| Formula | Symmetry | Case | Theory | Density of states within about 0.4 eV of the Fermi energy [states/eV per atom] |
|---|---|---|---|---|
| AlB2-type yttrium diboride | - | Y-site Cd, 1/8 substitution | HSE06 | 0.203 |
| MoTa | P4/nmm, tetragonal | - | mBEEF | 0.679 |